| Crystal | Case | Functional | Remark | Mean effective coordination number of La | Mean bond length of La [Å] | Mean Bader charge of La [e] | Shortest distance from La to La [Å] | Shortest distance from La to O vacancy [Å] | Mean change in the bond vectors far from the dopants [Å] |
|---|---|---|---|---|---|---|---|---|---|
| free-standing ZrO2 slab (parent phase: polar orthorhombic Pca21, orientation: (001), cation layers: 6) | polarization along c, 1×2 surface cell, positive and negative polar surfaces bearing 2 OH⁻ and 2 H⁺ respectively, La-doped (2 on Zr sites, with 1 O vacancy, per 53 Å² cell), dopants in the surface cation layer on the negative side | r2SCAN+rVV10 | not checked against measurements | 5.25 | 2.388 | 2.18 | 5.10 | 2.52 | 0.02 |